Ti2Pt2Cu2InAl (P-4m2, No. 115), neutral Ti on the Al site (Ti_Al), 32-site supercell by SG4 → mean density of states in a window of roughly ±0.4 eV centred on EF 0.467 states/eV per atom
TaCu2Al (P4/mmm, No. 123) by r²SCAN → atomic volume 13.7 Å³ per atom
SrRh2B2 (Fddd), (010) surface, 4.7 Å film by HSE06 → work function φ 3.78 eV
Mg2YIn3(1 0 0) surface (Cmmm, No. 65), 4.5 Å slab by r²SCAN → surface energy per unit area 0.84 J m⁻²
Zn2Ga3AlIn2 (C2/m, No. 12) by PBEsol (remark: doubtful: the cell and its end members may not have kept one structure) → E_mix (ref. Zn2Ga3Al3 and Zn2Ga3In3, both Immm) 31.80 meV atom⁻¹
Al3N2P (Cm, No. 8), neutral vacancy on the N sublattice (V_N) (site 4 of 4), pure-element reservoirs, 36-atom supercell by r2SCAN+rVV10 (remark: doubtful: it includes the strain energy of another functional's geometry) → energy of formation 4.66 eV
MnPd2Sn(1 1 0) surface (Fm-3m, No. 225), 6.7 Å slab by PBEsol+DMFT → largest local d moment surviving at long times in the paramagnet 4.081 μ_B, largest instantaneous d-shell moment m_inst 4.152 μ_B
Al4PAsSb2 (Amm2), neutral Al-on-Sb antisite, 48-atom cell, from the pure elements by MS-PBEl (remark: doubtful: it includes the strain energy of another functional's geometry) → energy of formation 2.44 eV
Mo2CoNi2Si4(11-20) surface (P-3m1, No. 164), 5.6 Å slab by HSE06 → mean density of states in a window of roughly ±0.2 eV centred on EF 0.344 states/eV per atom
YNiGa2 (Cmcm, No. 63) by PBEsol → mean density of states in a window of roughly ±0.2 eV centred on EF 0.424 states/eV per atom
CoNiAuAgSn4 (Cm, No. 8) by PBEsol → atomic volume 19.1 Å³ per atom
RhPt2Al3(1 1 0) surface (P4/mmm, No. 123), 8.2 Å slab by v2-sregTM → work function φ 4.94 eV
orthorhombic Ba2SiO4 (Pnma, No. 62), S substituting for O (S_O) (site 2 of 3), 1 in every 16 substituted by OFR2 → computed width of the largest electronic gap close to EF 4.590 eV, computed electronic gap between occupied and empty levels 4.590 eV
SrTiVO5 (C2/c, No. 15), neutral vacancy on the vanadium sublattice (v_V), pure-element reservoirs, 32-atom supercell by HSE06 (remark: doubtful: it includes the strain energy of another functional's geometry) → energy of formation 6.90 eV
Hf3RhCu2 (P4/mmm), (110) surface, 9.2 Å film by r2SCAN+SOC → work function φ 3.99 eV
Cd2Zn3SSe4 (R3m, No. 160), neutral vacancy on the Zn sublattice (V_Zn) (site 1 of 3), pure-element reservoirs, 30-atom supercell by SevenNet-0 (machine-learned potential) → energy of formation 2.73 eV
Fe3Al2Si (P-3m1), In substituting for Si, 1 in 9 by PBEsol → substitution energy 2.79 eV
Sn4GeSi7 (Cm, No. 8) by MS-B86bl → mean density of states in a window of roughly ±0.4 eV centred on EF 0.063 states/eV per atom
SrMgPdGe2(1 0 0) surface (I-4m2, No. 119), 6.4 Å slab by MACE-MPA-0 (machine-learned potential) → surface energy per unit area 0.88 J m⁻²
Y2ScAlO6 (R-3) by PBEsol → incompressibility 155 GPa
Cu3Au-type MgPt3(1 1 1) surface, 9.0 Å slab by HSE06 (remark: doubtful) → mean density of states in a window of roughly ±0.2 eV centred on EF 0.584 states/eV per atom
Ta2CN(11-20) surface (P-6m2, No. 187), 7.4 Å slab by PET-OMAD-S (machine-learned potential) → surface energy per unit area 2.92 J m⁻²
Bi2CuO4 (P4/ncc, No. 130), Se substituting for O (Se_O), 1 in every 16 substituted by LDA (remark: not the ground state) → total spin moment ms of the cell 0.000 μ_B, highest spin moment of any atom 0.000 μ_B
CuAg3 (P63/mmc, No. 194) by SevenNet-0 (machine-learned potential) → atomic volume 16.5 Å³ per atom
Hf2CuGe2 (C2/m, No. 12) by SevenNet-0 (machine-learned potential) → incompressibility 130 GPa
Cd2HgZnS4 (Pm, No. 6) by r²SCAN → length of lattice vector a 6.678 Å, length of lattice vector b 4.058 Å, c-axis lattice parameter 7.071 Å, β (conventional cell) 90.16 °
wolframite-type InNbO4, Na substituting for In (Na_In), 1 in every 4 substituted by mTASK → total spin moment ms of the cell 2 μ_B, highest spin moment of any atom 0.445 μ_B
Pb3Sn2Se5 (Immm), (001) surface, 10.7 Å film by GAM (remark: doubtful: it includes the strain energy of another functional's geometry) → surface energy per unit area 0.28 J m⁻²
HfSiO4(1 1 0) surface (I41/amd, No. 141), 4.6 Å slab by PBE0@PBE → electron affinity χ 2.93 eV
pyrite LiO2(0 0 1) surface, 9.6 Å slab by HSE06 → ionization potential 6.09 eV
Cr4Fe5(1 0 0) surface (I4/mmm, No. 139), 8.3 Å slab by r²SCAN (remark: doubtful) → computed E_gap 0.00 eV
In3Ga5Sb8 (P-4m2, No. 115), neutral vacancy on the In sublattice (V_In) (site 1 of 2), pure-element reservoirs, 32-atom supercell by HSE06 (remark: doubtful: it includes the strain energy of another functional's geometry) → energy of formation 2.99 eV